Simulation summary

compound & case & functional & remark & result \\
\hline
gaseous MoFCl4 & name: tetrachlorofluoromolybdenum & ωB97M-V//ωB97X-D3(BJ) & not checked against measurements; unsure, as CCSD(T) disagrees & vertical ionization energy 9.82 eV \\
gaseous GeMeCl3 & name: trichloro(methyl)germane & r2SCAN-D4//ωB97X-D3(BJ) & not checked against measurements & vertical ionization energy 10.82 eV; adiabatic ionization energy 10.42 eV; adiabatic electron affinity 1.39 eV; anion vertical detachment energy 3.08 eV \\